At the r2SCAN+rVV10 level, the MgO(100)/hexagonal MoTe₂(0001) interface shows a work of interfacial separation of 0.42 J/m², a shortest distance across the interface of 3.25 angstrom and an interface dipole of -0.01 eV. According to r2SCAN+rVV10, the Ir(100)/K₂UO₄(001) interface (remark: this method failed a lab check: work of separation) has a work of interfacial separation of 0.54 J/m². At the r2SCAN+rVV10 level, P-4m2 HgCdTe2(112) [zincblende (110)] on Fm-3m ZrO2(110) shows a work of interfacial separation of 0.66 J/m², a shortest distance across the interface of 2.11 angstrom and an interface dipole of 1.49 eV. At the r2SCAN+rVV10 level, the β-W(110)/SrSb₂O₆(10-11) interface (remark: this method failed a lab check: work of separation) shows a work of interfacial separation of 3.89 J/m².